{"formula": "amorphous In-Zn oxide (In:Zn = 1:3)", "case": "Zn atom (bonded to 3 O and 1 H; to 4 O without the defect; 1.68 Å from the defect) at an O vacancy with one H 3.7 Å away (charge -1; as H on metal; the missing O was bonded to 4 Zn; the metals nearest to the vacant site are Zn at 1.3 Å, Zn at 1.7 Å, Zn at 1.7 Å, Zn at 2.8 Å and In at 3.3 Å)", "xc": "DFT-r2SCAN", "remark": "such values missed their lab check; a learned potential made the glass; it may ionize in a larger cell; metals trap two of the electrons, and in HSE06 such forms are almost never as stable as charge +1; includes a lasting rearrangement of the glass", "⁶⁷Zn quadrupolar coupling constant C_Q [MHz]": 10.1, "quadrupolar asymmetry parameter ηQ": 0.41}
{"formula": "amorphous In-Zn-O with In:Zn = 1:5", "case": "Zn atom (bonded to 4 O; 2.87 Å from the defect) at interstitial H (charge -1; as H on metal; nearest metals Zn at 1.6 Å, Zn at 1.6 Å, Zn at 2.6 Å, Zn at 2.7 Å and Zn at 2.9 Å)", "xc": "DFT-r2SCAN", "remark": "such values missed their lab check; a learned potential made the glass; the structure isn't a minimum in HSE06; usually not the lowest form at this charge; includes a lasting rearrangement of the glass", "⁶⁷Zn quadrupolar coupling constant C_Q [MHz]": 11.7, "quadrupolar asymmetry parameter ηQ": 0.60}
{"formula": "amorphous In-Zn-O with In:Zn = 5:1", "case": "Zn atom (bonded to 4 O at 1.93 to 2.08 Å), defect-free, quenched sample 7", "xc": "LAK on r2SCAN geometries", "remark": "such values missed their lab check; a learned potential made the glass", "⁶⁷Zn quadrupolar coupling constant C_Q [MHz]": -20.4}
{"formula": "amorphous Ga-Zn-O with Ga:Zn = 1:5", "case": "Zn atom (bonded to 4 O; 3.52 Å from the defect) at an O vacancy (charge +2; the missing O was bonded to 2 Ga and 1 Zn; nearest metals Ga at 1.9 Å, Zn at 2.2 Å, Zn at 3.3 Å, Zn at 3.5 Å and Zn at 3.5 Å)", "xc": "DFT-r2SCAN", "remark": "such values missed their lab check; a learned potential made the glass; includes a lasting rearrangement of the glass", "⁶⁷Zn quadrupolar coupling constant C_Q [MHz]": -6.4, "quadrupolar asymmetry parameter ηQ": 0.81}
{"formula": "amorphous In-Zn-O with In:Zn = 2:1", "case": "Zn atom (bonded to 4 O; 2.94 Å from the defect) at an O vacancy with one H 3.8 Å away (charge -1; as H on metal; the missing O was bonded to 3 In and 1 Zn; the metals nearest to the vacant site are Zn at 1.8 Å, In at 1.8 Å, In at 2.2 Å, Zn at 2.9 Å and In at 3.2 Å)", "xc": "DFT-r2SCAN", "remark": "such values missed their lab check; a learned potential made the glass; it may ionize in a larger cell; metals trap two of the electrons, and in HSE06 such forms are almost never as stable as charge +1", "⁶⁷Zn quadrupolar coupling constant C_Q [MHz]": 21.8, "quadrupolar asymmetry parameter ηQ": 0.76}
{"formula": "amorphous Ga-Zn oxide (Ga:Zn = 5:1)", "case": "Zn atom (bonded to 4 O at 1.97 to 2.09 Å), defect-free, quenched sample 8", "xc": "r2SCAN with semicore states", "remark": "such values missed their lab check; a learned potential made the glass", "⁶⁷Zn quadrupolar coupling constant C_Q [MHz]": 25.1}
{"formula": "amorphous In-Ga-Zn oxide (In:Ga:Zn = 1:3:6)", "case": "Zn atom (bonded to 4 O; 2.45 Å from the defect) at an O vacancy holding two H (charge +2; as one H on metal and a hydroxyl; the missing O was bonded to 4 Zn; nearest metals Zn at 1.8 Å, Zn at 2.1 Å, Zn at 2.7 Å, Zn at 2.9 Å and Ga at 3.5 Å)", "xc": "LAK on r2SCAN geometries", "remark": "such values missed their lab check; a learned potential made the glass", "⁶⁷Zn quadrupolar coupling constant C_Q [MHz]": 29.2}
{"formula": "amorphous In-Ga-Zn oxide (In:Ga:Zn = 5:1:6)", "case": "Zn atom (bonded to 3 O; to 4 O without the defect; 1.63 Å from the defect) at an O vacancy (charge 0; the missing O was bonded to 1 In, 1 Ga and 2 Zn; nearest metals Ga at 1.4 Å, Zn at 1.6 Å, Zn at 1.7 Å, In at 2.7 Å and Zn at 3.3 Å)", "xc": "LAK on r2SCAN geometries", "remark": "such values missed their lab check; a learned potential made the glass", "⁶⁷Zn quadrupolar coupling constant C_Q [MHz]": 18.6}